First-principles data

α-quartz silicon dioxide (space group P3_221, trigonal), point defect K(i), global-minimum configuration found for each charge state
functional: r²SCAN
remark: a doubtful state; depends on the cell's size; not checked against measurements
∂(ε(+1/-1) − E_VBM)/∂P: 75 meV/GPa
d(E_C − E_T)/dp, +1/-1 level: 18 meV/GPa